crystal & case & method & remark & result \\
\hline
silicon nitride wet-etch step in which two HF molecules cleave the Si-N bond of the model cluster Si(NHSiH3)(NH2)2-NH2 in water & 3 further explicit waters, etchant at 1 mol/L, its parts already together, associative path & r2SCAN-D4/SMD//B3LYP-D4 & this method missed its lab check & Gibbs energy of the third transition state relative to the separated reactants (Si-O forms and H transfer, 25 °C) -43.8 kJ/mol; Gibbs energy of the fourth intermediate relative to the separated reactants (adduct, 25 °C) -73.0 kJ/mol; Gibbs energy of the fifth intermediate relative to the separated reactants (adduct, 25 °C) -63.6 kJ/mol; Gibbs energy of the fourth transition state relative to the separated reactants (H transfer, 25 °C) -63.8 kJ/mol; Gibbs energy of the sixth intermediate relative to the separated reactants (adduct, 25 °C) -124.5 kJ/mol; Gibbs energy of the fifth transition state relative to the separated reactants (Si-N breaks, 25 °C) -88.6 kJ/mol \\
aqueous cleavage of the Si-O bond of Si(OSi(OH)3)F2-OSi(OH)3 (a cluster model of SiO2) by HF2⁻ & 3 further explicit waters, etchant at 1 mol/L, associative path & LC-ωPBE-D3(BJ)/SMD//B3LYP-D4 & this method missed its lab check; in ωB97M-V/SMD it lies below a neighboring minimum, so is no barrier from that side & Gibbs energy of the third transition state relative to the separated reactants (H transfer, 25 °C) -2.2 kJ/mol \\